crystal, system, functional, remark, quadrupole coupling C_Q of ¹⁷O [MHz]
a-InGaZnO₄ at a low density of 4.75 g/cm³, "O atom (bonded to 1 In, 1 Ga and 1 Zn at 1.78 to 2.05 Å), defect-free, quenched sample 3", LAK on r2SCAN geometries, such values missed their lab check; a learned potential made the glass, 4.40
amorphous indium gallium zinc oxide with an atomic ratio of In:Ga:Zn = 2:1:1, "O atom (bonded to 3 In and 1 Ga; 2.74 Å from the defect) at interstitial H (charge -1; as a hydroxyl; nearest metals Zn at 2.3 Å, In at 2.6 Å, In at 2.7 Å, In at 3.0 Å and In at 3.0 Å)", HSE06 on r2SCAN geometries, "such values missed their lab check; a learned potential made the glass; it may ionize in a larger cell; metals trap two of the electrons, and in HSE06 such forms are almost never as stable as charge +1", 1.23